r2SCAN+rVV10 predicts that C17H17N3 (space group P-1) has a density of states effective mass for electrons of 2.1 m_e, a conduction band effective density of states Nc at 300 K of 7.9e+19 per cm³, an energy of the next conduction band above the lowest one of 0.05 eV, a hole mass of 48 m_e, a m*_DOS,h of 14 m_e and an effective valence band density of states (300 K) of 1.3e+21 per cm³. r2SCAN predicts that AgZnF3 (space group R-3c) has a density of states effective mass for electrons of 0.43 m_e, a conduction band effective density of states Nc at 300 K of 7.1e+18 per cm³, an energy of the next conduction band above the lowest one of 3.99 eV, a hole mass of 8.6 m_e, a m*_DOS,h of 30 m_e and an effective valence band density of states (300 K) of 4.2e+21 per cm³. r2SCAN gives PtAu(SO4)2 (space group C2/m) a density of states effective mass for electrons of 4.5 m_e, a conduction band effective density of states Nc at 300 K of 2.4e+20 per cm³, an energy offset of the next same-spin conduction band of 1.04 eV, a hole mass of 2.8 m_e, a m*_DOS,h of 4.1 m_e and an effective valence band density of states (300 K) of 2e+20 per cm³. r2SCAN+rVV10 predicts that KSbPo2 (space group C2/c) has a density of states effective mass for electrons of 0.77 m_e, a conduction band effective density of states Nc at 300 K of 1.7e+19 per cm³, an energy of the next conduction band above the lowest one of 0.05 eV, a hole mass of 0.85 m_e, a m*_DOS,h of 1.9 m_e and an effective valence band density of states (300 K) of 6.6e+19 per cm³.